1. LiCu7O4 (lithium copper oxide) (space group P2/m, No. 10): r2SCAN (remark: doubtful: it includes the strain energy of another functional's geometry) formation energy from the elements -0.7 eV per atom
2. WMoN2 (tungsten molybdenum nitride) (space group P-3m1, No. 164): PBE (remark: doubtful: the cells may differ in a second way, such as a distortion that only some of them made, so their differences needn't come from the stated change) ρ_calc 12.61 g/cm3, average distance from each atom to its closest neighbor 2.184 Å
3. LaLuO3 (lanthanum lutetium oxide) (space group P3m1, No. 156), under 4 GPa pressure: PBE+D3(BJ) average volume per atom 14 Å3/atom
4. Sc2AlN3 (scandium aluminum nitride) (space group Cm, No. 8): revPBE harmonic mean of the directional hole effective masses 0.436 m_e